We ran HSE06 on GaHfNbO6 (P21/c) and found that its calculated band gap is 5.22 eV.

We ran r2SCAN on B2 PdBe (Pm-3m) and found that its calculated band gap is 0.00 eV.

When AgAuGaAlTe4 (I-4) (temperature: 300) is calculated with Boltzmann equation in r2SCAN+rVV10, the direction-averaged lattice contribution to the thermal conductivity at 300 K from Boltzmann transport theory at the r2SCAN level is 0.46 W/(m K), the lowest principal lattice thermal conductivity at 300 K from the phonon Boltzmann equation with r2SCAN force constants is 0.40 W/(m K), the anisotropy factor κ_lat(max)/κ_lat(min) at T = 300 K from the BTE with the r2SCAN meta-GGA is 1.23, the mean fractional phonon linewidth at T = 300 K from r²SCAN Boltzmann transport calculations is 7.48 % and the off-diagonal fraction κOD/κL at 300 K (BTE, r2SCAN) is 23.72 %.

We ran r2SCAN on La5Ir3 (I-4) and found that its resistivity scaling figure of merit ρ0 × λ is 77.9 10⁻¹⁶ Ω m², its (ρλ)_min (best transport axis) is 71.5 10⁻¹⁶ Ω m², its worst-axis ρλ product is 94.6 10⁻¹⁶ Ω m² and its current spin polarisation (positive for majority spin) is 0.00 %.

We ran r2SCAN on KLaSn3Se5 (R3m) and found that its net magnetization is 0.00 μB per atom.

We ran r2SCAN on CsBaP (Pnma) and found that its E_form is -0.89 eV atom⁻¹.

When CdGa2SnP4 (I-42m) is calculated with r2SCAN+rVV10, the volume is 22.5 Å³ per atom.

We ran r2SCAN on ZnAl4P4S (P3m1) and found that its net magnetization is 0.00 μB per atom.

We ran HSEsol on Cu4CdZnO8 (I-4) and found that its net magnetization is 0.00 μB per atom.

We ran r2SCAN on Zr7MnCo12CuSn7 (F-43m) and found that its density is 8.39 g/cc, its energy relative to competing phases is 86 meV/atom, its cohesive energy (E_coh) is 4.83 eV atom⁻¹ and its electronic DOS g(EF) is 0.31 per eV per atom.

When the (31-42) surface of Sr6ScAl(BO3)6 (R-3) is calculated with r2SCAN, the surface energy γ is 1.23 J m⁻².

When YAuPb (F-43m) (start: HSE06) is calculated with G₀W₀@HSE06 with spin-orbit coupling, the G₀W₀ margin of the topological class is 0.21 eV and the E_inv (G0W0, negative for inverted bands) is -0.21 eV.

We ran r2SCANh on BaNbO2N (P31) (remark: without LO-TO splitting) and found that its highest phonon wavenumber at q = 0 (without LO–TO splitting) is 925 1/cm.

When KBa3Zr2Nb2O12 (P-4m2) is calculated with r2SCAN, the bulk modulus B0 is 175 GPa.

When the (13-3) surface of Sc12C5S7 (C2/m) is calculated with r2SCAN, the surface energy γ is 0.92 J m⁻².

We ran r2SCAN on the (201) surface of LiPd3H4 (Pbam) and found that its work function φ is 4.79 eV.